* Ni5Ge2 (space group P63cm), interstitial H: r2SCAN E$_{bind}$ (single H interstitial) -0.35 eV, change in cell volume induced by one extra hydrogen atom 2.6 Å³, total magnetic moment of the cell with one extra H atom relative to the pristine cell 0.00 Bohr magnetons
* In$_{4}$As$_{3}$P (space group P$\bar{4}$3m), H in an interstitial position (H$_{i}$): r2SCAN+rVV10 (remark: may include the filling of a band) E$_{bind}$ (single H interstitial) -1.48 eV